First-principles data

GAM predicts that CuHg2GaSe4 [I-4, No. 82] (under +2.25% shear between [110] and [001]) has a lowest optical phonon at the zone centre (negative if imaginary) of 31.59 cm⁻¹.
Stillinger-Weber (force field) predicts that Hg2ZnSe2Te [I-4m2] has an elastic constant C44 of 20.48 GPa, a Poisson's ratio (Hill average) of 0.351, a longitudinal speed of sound in a polycrystal of 3.121 km/s, a transverse speed of sound in a polycrystal of 1.497 km/s and an elastic Debye temperature of 165.4 K.
SCAN+rVV10 gives Ba5TeSe4 [Immm, No. 71] a hole mass (harmonic mean over directions) of 0.553 m_e.
r2SCAN predicts that Bi2Pt [Fm-3m, No. 225] has a bulk modulus of 94 GPa.
PBEsol predicts that NaRbZnS2 [P3m1, No. 156] has a mean electron effective mass of 0.21 m_e.
r2SCAN gives CuAsTe [P-3m1, No. 164] a density of 5.898 g/cm³, a mean distance to the nearest neighbour of 2.393 Å, a lattice constant a of 4.152 Å, a lattice constant c of 10.04 Å and a mean distance from the Te site to its 4 nearest neighbours of 2.590 Å.
r2SCAN predicts that Ba2SrInO [P4/mmm, No. 123] has a density of states within about 0.2 eV of the Fermi level of 0.686 states/eV per atom, a Drude plasma energy (mean over directions) of 2.812 eV, a Drude plasma energy (in the basal plane) of 2.577 eV, a Drude plasma energy (along c) of 3.230 eV, a resistivity times mean free path, ρλ (mean over directions) of 23.48 10⁻¹⁶ Ω m² and a resistivity times mean free path, ρλ (in the basal plane) of 27.77 10⁻¹⁶ Ω m².
LDA+SOC gives MgAuGa [F-43m, No. 216] a density of states within about 0.2 eV of the Fermi level of 0.390 states/eV per atom and a mean Fermi velocity of 9.941 10⁵ m/s.